Calculated properties

According to MACE-MPA-0 (machine-learned potential), Sc7WSi16 (P-1, #2) (near pair) has a binding energy Eb of the defect pair (negative for attraction) of -0.007 eV.

According to r2SCANh, Cs2Fe2TeI7 (P1, #1) (two solute atoms far from each other) (remark: not the ground state; doubtful: it includes the strain energy of another functional's geometry) has a binding energy Eb of the defect pair (negative for attraction) of 0.205 eV.

At the HSE level, La6Sc3CoPt5 (Cmmm, #65) (near pair) (remark: doubtful: it includes the strain energy of another functional's geometry) shows a binding energy Eb of the defect pair (negative for attraction) of 0.063 eV.

According to r²SCAN, Pt3BSi8P6 (P1, #1) (intermediate pair configuration) has a binding energy Eb of the defect pair (negative for attraction) of 0.240 eV.

At the PET-MAD-S 1.6 (machine-learned potential) level, ordered Ir3Te7.5Se0.5 (P1, #1) (intermediate pair configuration) shows a binding energy Eb of the defect pair (negative for attraction) of -0.264 eV.

According to OFR2, V4O9N (P1, #1) (near pair) (remark: doubtful: it includes the strain energy of another functional's geometry) has a binding energy Eb of the defect pair (negative for attraction) of -0.156 eV.

According to HSE, ZrV9Mo2Si4 (P1, #1) (near pair) (remark: doubtful: it includes the strain energy of another functional's geometry) has a binding energy Eb of the defect pair (negative for attraction) of -0.435 eV.

According to rMS-RPBEl, Mg4Al2Ta2SeN7 (Cc, #9) (intermediate pair configuration) (remark: doubtful: it includes the strain energy of another functional's geometry) has a binding energy Eb of the defect pair (negative for attraction) of -0.786 eV.

According to BEEF-vdW, In8MgSe7 (Cm, #8) (intermediate pair configuration) (remark: doubtful: it includes the strain energy of another functional's geometry) has a binding energy Eb of the defect pair (negative for attraction) of -0.437 eV.

According to CHGNet 0.3.0 (machine-learned potential), In6SnP4As2Sb (C2, #5) (two solute atoms far from each other) (remark: doubtful: the cell, or its vacuum, may be too small for this result) has a binding energy Eb of the defect pair (negative for attraction) of -0.028 eV.

According to SevenNet-l3i5 (machine-learned potential), Sr5LuO12 (Cm) (close pair) has a binding energy Eb of the defect pair (negative for attraction) of -0.334 eV.

At the PET-MAD-S 1.6 (machine-learned potential) level, Ir6Cu6Al11Ga (P1, #1) (near pair) (remark: doubtful: the cells may differ in a second way, such as a distortion that only some of them made, so their differences needn't come from the stated change) shows a binding energy Eb of the defect pair (negative for attraction) of -0.229 eV.